Formula	Space group	Case	Theory	Remark	Result
AsGeSe	No. 52	nitrogen at an interstitial site	r2SCAN+rVV10	-	nearest-neighbour N–As distance, charge state +1 1.88 Å; nearest-neighbour N–As distance, charge state 0 1.84 Å; nearest-neighbour N–Ge distance, charge state -1 1.88 Å
α-As2Te3	-	nitrogen atom occupying a tellurium lattice site, at the 4i position with 3 As nearest neighbours at 2.80 Å on average	r2SCAN+rVV10	this charge state isn't settled	nearest-neighbour N–As distance, charge state -1 1.89 Å; N displacement from the ideal lattice site, charge state -1 1.02 Å
AsIn	-	nitrogen at an interstitial site	HSE	-	nearest-neighbour N–As distance, charge state +1 1.77 Å; nearest-neighbour N–As distance, charge state 0 1.78 Å
As2Se3	No. 12	nitrogen at an interstitial site	DD-RSH-CAM	this charge state isn't settled	nearest-neighbour N–As distance, charge state +3 1.82 Å; nearest-neighbour N–Se distance, charge state 0 1.79 Å; nearest-neighbour N–Se distance, charge state -1 1.81 Å